With TASK, we obtain for V_O + 2 H near the a-ZrO<sub>2</sub>/a-SiO<sub>2</sub> interface (0.3 Å into the a-ZrO<sub>2</sub> from interface 1) (remark: one site in one model; a metastable level in HSE06; the glass itself may hold the carrier; the passivant doesn't stay bonded at the defect; the defect moves or rebonds away from this site; a nearby site is lower; a lower state of another sort isn't counted; an unsure charge correction; the same calculation in HSE06 missed its lab check) a +4/+3 trap level above the valence band edge of amorphous ZrO<sub>2</sub> of 3.70 eV.
With HISS, we obtain for O vacancy with added F near the amorphous ZrO<sub>2</sub>/amorphous Al<sub>2</sub>O<sub>3</sub> interface (0.1 Å into the a-Al<sub>2</sub>O<sub>3</sub> from interface 1) (remark: one site in one model; a metastable level in HSE06; the glass itself may hold the carrier; the same calculation in HSE06 missed its lab check) a 0/-1 trap level above the valence band edge of amorphous ZrO<sub>2</sub> of 5.32 eV.